Simulation summary

Formula; Symmetry; System; Theory; Remark; Average outward relaxation of the first-neighbor shell around the defect [Å]; max. displacement of host atoms [Å]
RuPt4Cu2Al; P4/mmm; neutral Al-on-Ru antisite, 32-atom cell; r²SCAN; -; -0.005; 0.035
IrPt2Ni3Al6; P4mm; neutral Ni vacancy (next to 8 Al, 1 Ir and 5 Ni), 48-atom cell; r²SCAN; -; -0.033; 0.208
Mg2LaSi2; No. 123; neutral vacancy on the Si sublattice (V_Si), 40-atom cell; r²SCAN; -; -0.259; 0.259
Mo3ReS4Se4; No. 25; neutral vacancy on the Se sublattice (V_Se) (next to 1 Mo and 2 Re), 24-atom cell; r²SCAN+D3(BJ); -; -0.070; 0.146
KBe4As3; P4/mmm; neutral As vacancy (8-fold site), 32-atom cell; r²SCAN; -; -0.136; 0.166
LaY2InO; No. 123; neutral vacancy on the O sublattice (V_O), 30-atom cell; r²SCAN; -; 0.003; 0.105
Sc2BiO; No. 129; neutral vacancy on the O sublattice (V_O), 32-atom cell; r²SCAN; -; 0.035; 0.181
CaY3Si8; No. 115; neutral vacancy on the Si sublattice (V_Si) (site 2 of 4), 48-atom cell; r²SCAN; -; -0.185; 0.190
LaYS2; No. 166; neutral vacancy on the La sublattice (V_La), 28-atom cell; r²SCAN; -; -0.006; 0.035
NbNiCuAl; No. 216; neutral vacancy on the Nb sublattice (V_Nb), 32-atom cell; r²SCAN; -; -0.423; 0.961
Ba2AuAg3Sn4; No. 115; neutral vacancy on the Ba sublattice (V_Ba), 30-atom cell; r²SCAN; -; -0.014; 0.134
ordered ZnS0.5Se0.375Te0.125; No. 25; neutral vacancy on the Se sublattice (V_Se) (site 1 of 2), 32-atom cell; HSE06; -; -0.183; 0.706
Y2Rh3Si; No. 166; neutral vacancy on the Si sublattice (V_Si), 24-atom cell; r²SCAN; -; 0.049; 0.097
rock-salt GaP; Fm-3m; neutral P-on-Ga antisite, 32-atom cell; r²SCAN; -; -0.123; 0.123
SrLaO; No. 2; neutral vacancy on the Sr sublattice (V_Sr) (12-fold site), 36-atom cell; r²SCAN; -; -0.027; 0.316
ordered Zr0.5Ti0.5Zn2; No. 216; neutral Ti antisite on the Zr site (Ti_Zr), 24-atom cell; r²SCAN; -; -0.025; 0.038
ordered Ga0.125Al0.875P0.5As0.5; No. 1; neutral Ga antisite on the As site (Ga_As) (site 1 of 4), 32-atom cell; r²SCAN; -; 0.042; 0.100
Nb2CrMn; No. 123; neutral Cr antisite on the Nb site (Cr_Nb), 32-atom cell; r²SCAN; -; -0.058; 0.066
ordered Mg0.5Zn0.5O; No. 156; neutral vacancy on the O sublattice (V_O) (site 4 of 6), 36-atom cell; r²SCAN; -; -0.091; 0.326
TiMnCoGa; No. 216; neutral Co antisite on the Ti site (Co_Ti), 32-atom cell; r²SCAN; doubtful; -0.069; 0.163
MgScPdNi; No. 216; neutral Pd antisite on the Sc site (Pd_Sc), 32-atom cell; r²SCAN; -; -0.029; 0.069
WMo2Te6; No. 187; neutral Mo antisite on the W site (Mo_W), 36-atom cell; r²SCAN+rVV10; -; -0.001; 0.007
VGa2O4; Imma; neutral Ga vacancy (4-fold site), 28-atom cell; r²SCAN; -; 0.190; 0.229
CoCu2Al4; R-3m; neutral Al vacancy (next to 6 Al, 3 Co and 3 Cu), 28-atom cell; PBEsol; -; -0.039; 0.192